Simulation summary

Q: What does one-shot HSE06 on r2SCAN+rVV10 orbitals and geometries give for an unsupported (010) nanosheet comprising 6 cationic layers of orthorhombic Pca21-ZrO₂ (polar along c, each face carrying 4 H₂O per 27 Å² surface cell) (remark: the same calculation in r2SCAN+rVV10 missed its lab check; the bare film is only metastable)?
A: The ΔE_ads per H₂O vs. the bare slab (exothermic if negative) is -1.002 eV.

Q: What does LDA on r2SCAN+rVV10 geometries give for an unsupported (100) nanosheet comprising 6 cationic layers of orthorhombic Pca21-Hf₀.₅Zr₀.₅O₂ (peroxide-forming O adatoms at a coverage of 2 per 26 Å² on each side, polar axis along [001], Hf and Zr on alternating planes) (remark: not checked against measurements; the bare film is only metastable)?
A: The peroxide formation energy per added O, referenced to the clean slab and O₂ (negative = exothermic) is -0.069 eV.